1. PmO(OH) (space group P21/m): r²SCAN minimum oxygen–hydrogen bond distance d_min 0.96 Å, minimum promethium–oxygen bond distance d_min 2.34 Å
2. monoclinic Ca-Ag-Ga compound Ca2Ag3Ga2 (space group C2/m): r²SCAN magnitude of C_Q(Ga) 10.8 MHz, highest Ga NQR frequency 5.84 MHz
3. Sr3NiIr2O9 (space group P-3m1): r²SCAN+U magnetic moment on the nickel atom 1.71 μ_B, magnetic moment on the iridium atom 0.86 μ_B
4. monoclinic nickel telluride (Ni3Te2) (space group P21/m): r²SCAN worst-axis ρ_0λ 24.0 ×10⁻¹⁶ Ω m²
5. tetragonal Ca-La-Zn compound Ca3LaZn4 (space group P4/mmm): r²SCAN volume per atom 25 A^3/atom
6. trigonal thallium palladium platinum sulfide (Tl2Pd3PtS6) (space group P-3m1): r²SCAN average Bader volume of Tl 28.9 Å^3, average Bader volume of Pd 16.7 Å^3, average Bader volume of Pt 16.2 Å^3, average Bader volume of S 23.4 Å^3
7. YCu3Al2 (space group P6/mmm): r²SCAN optical dielectric constant (real part, 633 nm) -5.2, imaginary part of the dielectric function at 633 nm 9.8
8. Tl2InSnBr5 (space group Cmc21): r²SCAN+rVV10 volume per atom 35 A^3/atom
9. monoclinic calcium yttrium silver telluride (Ca2YAgTe4) (space group P2/m): r²SCAN+rVV10 single-crystal elastic constant C44 24.8 GPa, single-crystal elastic constant C55 27.6 GPa, single-crystal elastic constant C66 26.2 GPa, single-crystal elastic constant C15 -8.7 GPa, single-crystal elastic constant C25 6.4 GPa, single-crystal elastic constant C35 0.9 GPa
10. rhombohedral silver nickel fluoride (AgNiF6) (space group R-3): HSE06 computed minimum direct band gap 0.84 eV
11. Zr3InCN (space group P-3m1): r²SCAN optical dielectric constant (real part, 633 nm) 2.0, imaginary part of the dielectric function at 633 nm 21
12. LiTlMnCl4 (space group P21/m): HSE06 computed energy gap 5.0 eV
13. orthorhombic thallium nickel gallium oxide (TlNiGaO4) (space group Imma): r²SCAN+U m_h* along a 0.90 mₑ, b-axis hole effective mass 15 mₑ, c-axis hole mass m_h,c 28 mₑ
14. triclinic C17H14N2O4 (space group P-1): r²SCAN+rVV10 m_h* along [1−10] 2.0 mₑ, effective mass of holes at 11° to the ab-plane normal 31 mₑ
15. hexagonal Pd2Ge (space group P-62m): r²SCAN plasma frequency ω_p 4.85 eV, Fermi-surface rms average of v_F 8.07 ×10⁵ m/s, product of resistivity and mean free path 17.3 ×10⁻¹⁶ Ω m², min. plasma freq. 4.54 eV, ω_p,max 5.40 eV, ρ × λ (best axis) 13.8 ×10⁻¹⁶ Ω m²
16. hexagonal niobium cobalt germanide (Nb2Co3Ge) (space group P63/mmc): r²SCAN color coordinate L* 79, a* 1, color parameter b* 2, chroma (C*_ab) 2
17. rhombohedral Mn2FeTi3(PO4)6 (space group R3): r²SCAN+U phosphorus 3p occupation number per atom 1.0, P 3p-band center vs. VBM (occupied states) -7.71 eV, oxygen 2p occupation number per atom 5.0, O 2p-band center vs. VBM (occupied states) -5.49 eV
18. monoclinic potassium lanthanum protactinium selenide (K2La2PaSe6) (space group C2/m): r²SCAN+rVV10 magnetization 0.031 T
19. trigonal AlSnAsO6 (space group P-31c): r²SCAN minimum arsenic–oxygen bond distance d_min 1.83 Å, minimum aluminum–oxygen bond distance d_min 1.88 Å, minimum tin–oxygen bond distance d_min 2.09 Å
20. rhombohedral Sc-Pt-Ag-Ga compound Sc4Pt2AgGa (space group R-3m): r²SCAN reflection dip wavelength λ_dip 490 nm, R at the reflectance dip 30 %
21. hexagonal Zr-Cu-Zn compound ZrCuZn (space group P-62m): r²SCAN formation energy -0.3 eV atom⁻¹
22. triclinic C17H8Fe2O5 (space group P-1): r²SCAN+rVV10 m_h* along [1−10] 6.5 mₑ, hole mass 3° off [110] 22 mₑ
23. orthorhombic cadmium telluride (space group Pbca): r²SCAN+rVV10 V_zz(Cd) 6.87 ×10²¹ V/m², η_Q(Cd) 0.13, V_zz(Te) -8.74 ×10²¹ V/m², η_Q(Te) 0.34
24. orthorhombic PbCrO(BO3) (space group Pnma): r²SCAN+U average Bader volume of Pb 23.6 Å^3, average Bader volume of Cr 7.8 Å^3, average Bader volume of B 1.7 Å^3, average Bader volume of O 13.1 Å^3